First-principles data

When NbMo (space group Cmmm, orthorhombic) is calculated with PBE, the density of states N(E) averaged over approximately EF ± 0.2 eV is 0.627 states/eV per atom, the average Fermi velocity is 7.723 10⁵ m/s and the total energy with respect to the P2/m structure is -13.44 meV per atom.
We ran r²SCAN+rVV10 on Ta2Re2SeTe7 (space group P3m1, trigonal) (at 4.5 GPa) and found that its density of states N(E) averaged over approximately EF ± 0.4 eV is 0.677 states/eV per atom.